Computed values

Rb$_2$ScCl$_5$ (P4/mmm); WC; lowest optical-branch frequency at the BZ center (negative for an imaginary mode) 32.80 1/cm